Simulation summary

compound & system & theory & remark & result \\
\hline
Ru(cyclo[C(CHCH$_{3}$)CHCHCHCHCH])(CH$_{2}$CHCHCH$_{2}$) on Ru(0001) & - & rev-vdW-DF2 & this method missed its lab check & formation energy (against Ru(s), CH4(g) and H2(g)) 9.09 eV \\
CH$_{2}$CH$_{2}$I adsorbate on Mo(110) & - & rev-vdW-DF2 & this method missed its lab check; some starts fell apart, so it may be short-lived & formation energy (against CH4(g), HI(g) and H2(g)) 0.86 eV \\
substitutional N at the O site in amorphous InGaZnO$_{4}$ quenched at 270 K/ps & O site, original bond lengths Ga–O 1.84 Å, Zn–O 2.05 and 2.18 Å, In–O 2.14 Å, E$_{F}$ at the CBM, referenced to ½N$_{2}$ and ½O$_{2}$ & r2SCAN & a learned potential made the glass; not checked against measurements, and a related check on crystals missed; one site in one model & formation energy (charge -1) 4.03 eV \\